Calculated properties

* Pd₂Te₂SeS in P3m1, freestanding sheet, 1 ML: HSE06+D3(BJ) (remark: doubtful) WF 6.2 eV